Calculated properties

- hydroxylated alpha-Al2O3 (0001) carrying 15.3 × 10¹⁴ bridging OH/cm², band of the C-C stretch of CH bonded to two C and Hf (mixed with the bend of CH bonded to two C and Hf; the 2nd highest in wavenumber of 4 such; 2 modes per cell) at the reacting site after the step O-H* + Hf(MeCp)2Me(OMe) → O-Hf(MeCp)2(OMe)* + CH4, slab model with a cell area of 1.4 nm²: r2SCAN+rVV10 (remark: the product may have lower forms) fraction of the band's vibrational character from the assigned motion 62 %
- otherwise H-covered Si0.25Ge0.75(001)-2×1, band of the rock of BH2 bonded to two Si (mixed with the twist of BH2 bonded to two Si; one mode per cell) at the reacting site after the step B2H6(g) → BH3* + BH3(g) (at the two atoms of one dimer (bare Si and bare Si)), 2.5 nm² cell: r2SCAN+rVV10 (remark: the product may have lower forms) fraction of the band's vibrational character from the assigned motion 61 %
- α-cristobalite SiO2(101) with 4.9 single silanols per nm², band of the Hf-N stretch of NH bonded to C and Hf (one mode per cell) at the reacting site after the step O-HfCl3* + MeNH2 → O-HfCl2(NHMe)* + HCl (earlier: HfCl4 binds at O-H and loses Cl as HCl), 1.6 nm² cell: r2SCAN+rVV10 (remark: the product may have lower forms; less sure, as it couples to atoms that were held) fraction of the band's vibrational character from the assigned motion 74 %
- bare Ru(0001), band of the antisymmetric deformation of CH3 bonded to N (mixed with the umbrella of CH3 bonded to N; the higher in wavenumber of 2 such; 2 modes per cell) at the reacting site before the step NMe2* → MeN=CH2* + H* (earlier: NMe2 is adsorbed alone), 1.0 nm² cell: r2SCAN+rVV10 fraction of the band's vibrational character from the assigned motion 69 %
- Al(111) (clean), band of the rock of CH3 bonded to Al (2 modes per cell) at the reacting site after the step SiMe3* → SiMe2* + Me* (earlier: SiMe3(NMe2) dissociates at its bond to NMe2), slab model with a cell area of 1.1 nm²: r2SCAN+rVV10 (remark: the product may have lower forms) fraction of the band's vibrational character from the assigned motion 76 %
- hydroxylated m-HfO2(-111) with 2.3 terminal and 2.3 bridging OH groups per nm², band of the skeletal bend at CH bonded to two C (the 2nd highest in wavenumber of 3 such; one mode per cell) at the reacting site after the step OH* + aniline → NHPh* + H2O, slab model with a cell area of 1.3 nm²: r2SCAN+rVV10 (remark: the product may have lower forms) fraction of the band's vibrational character from the assigned motion 48 %
- a-InGaZnO4 (6.9 OH/nm²), band of the umbrella of CH3 bonded to C (mixed with the wag of CH2 bonded to C and O; 3 modes per cell) at the reacting site after the step O-H* + Si(OEt)4 → O-Si(OEt)3* + EtOH, slab model with a cell area of 1.2 nm²: r2SCAN+rVV10 (remark: one small patch, and a learned potential made the glass; the product may have lower forms) fraction of the band's vibrational character from the assigned motion 66 %
- Mo(110) (clean), band of the wag of NH2 bonded to two Mo (mixed with the twist of NH2 bonded to two Mo; the higher in wavenumber of 2 such; one mode per cell) at the reacting site after the step N2H4 → NH2* + NH2* (N2H4 dissociates at its N-N bond), slab model with a cell area of 1.1 nm²: r2SCAN+rVV10 (remark: the product may have lower forms) fraction of the band's vibrational character from the assigned motion 61 %
- β-Si3N4(0001) (NH2: 6.0 nm⁻², NH: 6.0 nm⁻²), band of the bend of CH bonded to two C (mixed with the C-C stretch of CH bonded to two C; the 4th highest in wavenumber of 9 such; one mode per cell) at the reacting site after the step N-H* + SiPh(OMe)3 → N-SiPh(OMe)2* + MeOH, slab model with a cell area of 1.5 nm²: r2SCAN+rVV10 (remark: the product may have lower forms) fraction of the band's vibrational character from the assigned motion 51 %
- AlN(10-10) with NH2 and H coadsorbed one per site on all first-layer Al and N atoms respectively, band of the bend of NH bonded to Al and Hf (mixed with the antisymmetric Al-N stretch of NH bonded to three Al; the lower in wavenumber of 2 such; one mode per cell) at the reacting site before the step N-H* + N-Hf(NH2)3* → (N)2Hf(NH2)2* + NH3 (earlier: HfCl4 binds at N-H and loses Cl as HCl, then NH3 replaces the grafted group's Cl with NH2, releasing HCl (three times)), slab model with a cell area of 0.9 nm²: r2SCAN+rVV10 (remark: less sure, as it couples to atoms that were held) fraction of the band's vibrational character from the assigned motion 30 %
- bare m-ZrO2(-111), band of the umbrella of CH3 bonded to N (mixed with the antisymmetric deformation of CH3 bonded to N; antisymmetric deformation of CH3 bonded to Si; 2 modes per cell) at the reacting site after the step SiMe3(NMe2) → SiMe3* + NMe2*, slab model with a cell area of 1.3 nm²: r2SCAN+rVV10 (remark: the product may have lower forms) fraction of the band's vibrational character from the assigned motion 57 %
- amorphous Si2N2O with surface NH2 (1.7 nm⁻²), OH (3.4 nm⁻²) and NH (3.4 nm⁻²), band of the bend of NH bonded to two Si (mixed with the antisymmetric Si-N stretch of NH bonded to two Si; 4 modes per cell), slab model with a cell area of 1.2 nm²: r2SCAN+rVV10 (remark: one small patch, and a learned potential made the glass) fraction of the band's vibrational character from the assigned motion 79 %
- hydroxyl-covered (0001) facet of hexagonal-phase La2O3 (10.0 OH/nm²), band of the bend of OH bonded to three La (mixed with the bend of OH bonded to two La; the 2nd highest in wavenumber of 4 such; one mode per cell) at the reacting site before the step O-H* + HfCl4 → O-HfCl3* + HCl, slab model with a cell area of 1.2 nm²: r2SCAN+rVV10 (remark: one of several forms of this termination) fraction of the band's vibrational character from the assigned motion 57 %
- Cu(111) (clean), band of the C-C stretch of CH3 bonded to C (mixed with the rock of CH3 bonded to C; skeletal bend at S bonded to C and two Cu; one mode per cell) at the reacting site after the step EtSH → SEt* + H* (EtSH dissociates at a bond to H), slab model with a cell area of 0.9 nm²: r2SCAN+rVV10 (remark: the product may have lower forms) fraction of the band's vibrational character from the assigned motion 58 %